(01$\bar{1}$2)-oriented AlFe$_3$C surface (space group R$\bar{3}$m), terminated by 2 Fe, with FeAlC beneath and, on the other side, FeAlC-terminated, with 2 Fe beneath by r2SCAN meta-GGA -> average surface energy 2.50 J m⁻², mean direction-averaged surface stress (tensile positive) 2.0 N/m
Fe3Co4Al (space group P4/mmm), neutral Fe vacancy, site 1a at 0 0 0, Fe-rich by r2SCAN meta-GGA (remark: ends as Co on Fe's site beside a vacancy of Co) -> E$_f$ 2.5 eV
(111)-oriented InPt$_4$Gd surface (space group F$\bar{4}$3m), terminated by half a plane of In, with 3 Pt beneath by r2SCAN meta-GGA -> work function Φ 4.5 eV
TiSc$_2$CaO$_6$ (space group R3), $\mathrm{La_{Ca}}$ by HSE06 hybrid DFT (remark: further charges may be stable) -> (+/0) CTL above the VBM 4.22 eV, (+/0) CTL below the CBM 0.99 eV
TiSrSiO$_5$ (space group C2/c), $\mathrm{V_{Sr}}$, growth conditions most conducive to defect formation by r²SCAN with HSE06 band edges (remark: further charges may be stable) -> E$_{form}$ at the VBM (q = +3) 1.42 eV, E$_{form}$ at the VBM (q = +2) 2.07 eV, E$_{form}$ at the VBM (q = +1) 3.25 eV, E$_{form}$ at the VBM (q = 0) 4.55 eV, E$_{form}$ at the VBM (q = -1) 5.26 eV, E$_{form}$ at the VBM (q = -2) 6.44 eV
(01$\bar{1}$)-oriented ordered In$_{0.7}$Ga$_{0.3}$ surface (space group P$\bar{1}$), terminated by half a plane of Ga, with In beneath by r2SCAN meta-GGA -> mean in-plane tensile surface stress 0.1 N/m
diamond cubic Si (space group Fd-3m), Au on Si's site next to Ge on Si's site by HSE06 hybrid DFT -> complex binding energy for p-type limit, E$_F$ = E$_v$ (> 0 is attractive) 0.04 eV, complex binding energy for E$_F$ = E$_v$ + E$_g$/2 (> 0 is attractive) -0.02 eV, complex binding energy for n-type limit, E$_F$ = E$_c$ (> 0 is attractive) -0.06 eV, complex binding energy for neutral pair from neutral constituents (> 0 is attractive) -0.02 eV
(0001)-oriented CdHgTeS surface (space group R3m), Te-terminated, with Hg beneath and, on the other side, Cd-terminated, with S beneath by r²SCAN+rVV10 -> average surface energy 0.62 J m⁻², mean direction-averaged surface stress (tensile positive) 0.2 N/m